## In2AlGaO6 [No. 6]
MACE-MPA-0 (machine-learned potential) results
V/N: 11.6 Å³ per atom

## InGa2P2As [Cm], (010) surface, 8.0 Å film
SevenNet-l3i5 (machine-learned potential) results
γ$_{surf}$: 0.60 J m⁻²

## (110)-oriented AlNiRuTa surface [No. 99], 10.7 Å film
GGA-PBEsol results
near-Fermi-level density of states (DOS, window half-width ≈ 0.2 eV): 0.871 states/eV per atom

## zirconium(IV) selenide [No. 14], nitrogen substitutional on selenium (N$_{\mathrm{Se}}$) (4-fold site), 1 in 16
r²SCAN results
ΔE$_{sub}$: 1.58 eV

## ordered Mg$_{0.25}$Zn$_{0.75}$O [No. 156], chlorine substitutional on oxygen (Cl$_{\mathrm{O}}$) (site 1 of 4), 1 in 16
DFT-LDA results
remark: doubtful: it includes the strain energy of another functional's geometry
ΔE$_{sub}$: 2.53 eV

## ordered InP$_{0.5}$Sb$_{0.5}$ [No. 156]
PET-OMAD-S+D3(BJ) (machine-learned potential) results
V/N: 28.8 Å³ per atom

## (010)-oriented AlGaInP$_3$ surface [No. 44], 8.0 Å film
HSE06@PBE results
VBM depth below vacuum: 5.81 eV

## ε-FeSi [P213], (001) surface, 8.8 Å film
GGA-PBE results
remark: doubtful: it includes the strain energy of another functional's geometry
γ$_{surf}$: 2.38 J m⁻²

## Al2PAs [Pmn21], (110) surface, 6.8 Å film
r²SCAN results
γ$_{surf}$: 0.81 J m⁻²

## ordered In$_{0.5}$Ga$_{0.5}$Se [No. 164], two-dimensional (2D) nanosheet, 2 layers
HSE results
VBM depth below vacuum: 5.93 eV

## (010)-oriented BInN$_4$Sc$_2$ surface [No. 8], 3.4 Å film
HSEsol results
remark: doubtful: the cells may differ in a second way, such as a distortion that only some of them made, so their differences needn't come from the stated change
CBM depth below vacuum: 3.12 eV

## CoLiN$_2$Sr$_2$ [No. 136], neutral cobalt vacancy defect (Vac$_{\mathrm{Co}}$), 24-atom cell
DFT-LDA results
remark: doubtful: the moment doesn't fit the electron count, so bands are partly filled on this k-mesh
net spin magnetization integrated over the cell: 6.31 μB
largest local magnetic moment (spin contribution): 1.575 μB

## (10$\bar{1}$0)-oriented InSc$_2$ surface [No. 194], 4.3 Å film
GGA-PBEsol results
WF: 3.58 eV

## (101)-oriented CdLa$_2$Pd$_2$ surface [No. 127], 5.3 Å film
GGA-PBEsol results
avg. NN distance r$_{NN}$: 2.761 Å
z$_{max}$ − z$_{min}$ of the slab's atomic positions: 4.054 Å
minimum interatomic distance: 2.716 Å

## (10$\bar{1}$1)-oriented Co$_6$MoSi$_6$ surface [No. 191], 11.0 Å film
r²SCAN results
near-Fermi-level density of states (DOS, window half-width ≈ 0.2 eV): 0.661 states/eV per atom

## Ti2TaRu3 [P4/mmm], neutral Ta-on-Ti antisite, 24-atom cell
DFT-LDA results
average outward displacement of the defect's nearest neighbors: 0.017 Å
greatest distance moved by any host atom: 0.024 Å

## CrB-type NbB [Cmcm], (001) surface, 9.5 Å film
GGA-PBE results
avg. NN distance r$_{NN}$: 2.072 Å
z$_{max}$ − z$_{min}$ of the slab's atomic positions: 7.792 Å
minimum interatomic distance: 1.774 Å

## TaWSi4 [C2/m]
GGA-PBE results
near-Fermi-level density of states (DOS, window half-width ≈ 0.2 eV): 0.238 states/eV per atom

## Sn4AsS2Cl [Pm]
PET-MAD-S 1.6 (machine-learned potential) results
remark: doubtful: it includes the strain energy of another functional's geometry
formation energy: -0.40 eV atom⁻¹

## PdPt$_3$Si$_4$ [No. 6], neutral palladium vacancy defect (Vac$_{\mathrm{Pd}}$), 32-atom cell, from the pure elements
PET-OMat-S (machine-learned potential) results
formation energy: 1.73 eV

## Br$_4$Cs$_4$HfI$_8$Zr [No. 12]
GGA-PBEsol results
⟨d$_{NN}$⟩ for I: 2.850 Å
⟨d$_{NN}$⟩ for Br: 2.588 Å

## GeSiP2 [Cm], sheet, 1 layer
MACE-MPA-0+D3(BJ) (machine-learned potential) results
cleaving energy: 0.54 J m⁻²

## ScB12 [Fm-3m], (001) surface, 3.7 Å film
r²SCAN+rVV10 results
near-Fermi-level density of states (DOS, window half-width ≈ 0.2 eV): 0.355 states/eV per atom

## MoSi$_4$Ti$_2$W [No. 25], zirconium substitutional on titanium (Zr$_{\mathrm{Ti}}$) (next to 4 Mo, 6 Si and 2 Ti), 1 in 8
GGA-PBEsol results
near-Fermi-level density of states (DOS, window half-width ≈ 0.4 eV): 0.455 states/eV per atom